Compound & Case & Functional & Remark & Result \\
\hline
Si(110) with H termination away from the reaction site & reaction GeCl2(g) → GeCl2* (addition to dangling bonds; the Ge atom bridges the two sites) at two bonded surface atoms (bare Ge and bare Ge), surface cell area 1.25 nm² & RPBE//r²SCAN+rVV10 & r2SCAN+rVV10 missed its lab check on barriers; a barrierless path may exist & E$_a$ from the adsorbed state 0.16 eV; E$_{TS}$ relative to separated reactants -0.02 eV; barrier for the reverse reaction 0.05 eV \\
N on O's site in amorphous InGaZnO4 of low density (5.53 g/cm³) & at an O site originally bonded to Ga at 1.86 Å, Zn at 1.94 Å, In at 2.32 Å, In at 2.40 Å & DD-PBE0 & a learned potential made the glass; not checked against measurements, and a related check on crystals missed; one site in one model & transition level ε(+/-) measured down from the CBM 1.54 eV; transition level ε(+/-) measured from the VBM 2.17 eV \\
Si-I & Tc$_{\mathrm{i}}$, charge +1, atom: Tc with 10 Si at 2.43 to 2.74 Å, part of the defect & HSE06 ΔSCF on r²SCAN geometries & such values missed their lab check, which had only other elements; one k-point can split like atoms by about 0.3 eV & Tc 3d binding energy minus that of technetium substituting for silicon in charge state -1 1.99 eV \\
N dangling bond bonded to two Si, close to the interface of Si$_3$N$_4$ on polar Al$_{0.25}$Ga$_{0.75}$N faces & 3.3 Å into the amorphous Si3N4 from interface 2, the N face, (000-1), of Al0.25Ga0.75N against Si3N4, total charge 0, reaction: N• + H2 → N-H + H & LC-ωPBE & one path at one site in one model; the released atom ends up bonded, not free; an end point may not be fully relaxed; the reactants have a lower arrangement; not checked against measurements & ΔE$_{IS}$ vs. DB⁰ + H$_2$(g) 0.55 eV \\